Calculated properties

With r²SCAN+rVV10, we obtain for Y2Te3 (C2/c) an effective mass of holes at 6° to the c-axis of 0.31 m0, a b-axis hole effective mass of 0.51 m0 and a valence-band hole effective mass at an angle of 6° to the reciprocal axis a* of 0.60 m0.
Calculations on SnNi9Fe2 (P4/mmm) with r2SCAN yield a magnetic moment per atom of 1.0 μB per atom.
Calculations on Pt9Cr2V (P4/mmm) with r2SCAN yield an average volume per atom of 15 Å³ per atom.
Calculations on Al8GaAu4La (I4/mmm) with r2SCAN yield an unscreened plasma energy of the conduction electrons of 4.73 eV, a smallest principal Drude plasma energy ħω_p of 3.11 eV, a lowest plasmon energy ħω_pl of 14.46 eV, a solar absorptance αs (opaque) of 39 %, a visible transmittance T_vis at a film thickness of 10 nm of 35 % and an energy width ΔE of the hyperbolic window of 0.00 eV.
With r2SCAN, we obtain for In3Zr2 (P4/m) an average QTAIM charge of Zr of 0.98 e and an average QTAIM charge of In of -0.66 e.
Calculations on Mo2VKO8 (C2/c) with r²SCAN+U shifted to the HSE06 gap yield an index of refraction at 589 nm approximately perpendicular to the bc-plane of 1.96, a refractive index nb at 589 nm of 2.04 and a refractive index (589 nm, 7° from c) of 2.07.
With r²SCAN+rVV10, we obtain for ScLa2As2 (P4/mbm) a mean energy of the filled arsenic 4s states measured from the Fermi level of -10.97 eV, an As 4p PDOS per atom integrated over occupied states of 3.7 and a mean energy of the filled arsenic 4p states measured from the Fermi level of -3.10 eV.
With r2SCAN, we obtain for Pt7Sb (Fm-3m) a 11 component of the elastic stiffness tensor in Voigt notation of 273 GPa, a 12 component of the elastic stiffness tensor in Voigt notation of 222 GPa and a 44 component of the elastic stiffness tensor in Voigt notation of 39.7 GPa.
With HSE06, we obtain for Th2H2SeS2 (R-3m) a computed bandgap of 3.5 eV.
Calculations on ZnBaOTe (Cmcm) with r²SCAN+rVV10 yield an energy separation between the two highest valence bands of 0.15 eV.
With r²SCAN shifted to the HSE06 gap with spin–orbit coupling, we obtain for BiOAt (P4/nmm) a static refractive index n(0) of 3.28, an ion-clamped dielectric constant of 10.8, a refractive index n (λ = 589 nm) of 3.49, a double refraction at long wavelengths of 0.501, a birefringence Δn at 589 nm of 0.029 and a direct absorption onset at α = 1 μm⁻¹ of 0.86 eV.
With r²SCAN+rVV10, we obtain for C8H13I2NO (P2_1) a first-order pressure coefficient of the electronic gap of -46.0 meV/GPa, a computed band-gap deformation potential dE_g/d ln V of 0.46 eV, a computed direct band gap deformation potential ∂Eg,dir/∂ln V of 0.11 eV and a K of 10.1 GPa.